Task: estimate the PBE result for the (110) facet of zinc-blende SiGe in F-43m, no. 216 (9.9-Å-thick slab passivated with hydrogen).
Answer: nucleus-to-nucleus film thickness excluding hydrogen atoms 7.850 Å and minimum interatomic distance excluding H atoms 2.405 Å

Q: What does PBEsol give for the (10-10) surface of SnGe in P-3m1 (7.4 Å film, hydrogen-capped)?
A: The nucleus-to-nucleus film thickness excluding hydrogen atoms is 5.198 Å and the minimum interatomic distance excluding H atoms is 2.446 Å.

Q: What does PBEsol give for the (11-20) facet of hexagonal diamond Si in P63/mmc, no. 194 (3.8-Å-thick slab passivated with hydrogen)?
A: The nucleus-to-nucleus film thickness excluding hydrogen atoms is 1.889 Å and the minimum interatomic distance excluding H atoms is 2.340 Å.

Task: estimate the PBE result for the (11-20) facet of 2H-SiC (6.2-Å-thick slab passivated with hydrogen).
Answer: nucleus-to-nucleus film thickness excluding hydrogen atoms 4.603 Å and minimum interatomic distance excluding H atoms 1.876 Å

Q: What does PBEsol give for the (001) facet of α-Sn in Fd-3m, no. 227 (9.8-Å-thick slab passivated with hydrogen)?
A: The nucleus-to-nucleus film thickness excluding hydrogen atoms is 8.040 Å and the minimum interatomic distance excluding H atoms is 2.806 Å.

Q: What does r2SCAN give for the (110) facet of diamond (C) (13.8-Å-thick slab passivated with hydrogen)?
A: The nucleus-to-nucleus film thickness excluding hydrogen atoms is 12.54 Å and the minimum interatomic distance excluding H atoms is 1.521 Å.

Q: What does PBEsol give for the (111) facet of Ge (9.8-Å-thick slab passivated with hydrogen)?
A: The nucleus-to-nucleus film thickness excluding hydrogen atoms is 7.264 Å and the minimum interatomic distance excluding H atoms is 2.444 Å.